BaLuO8P2 (#164)
functional: PBEsol
remark: without LO-TO splitting
top zone-centre optical mode: 1010 1/cm

Al4Co2NiRu (#25)
functional: MACE-MPA-0 (machine-learned potential)
remark: without LO-TO splitting
top zone-centre optical mode: 374 1/cm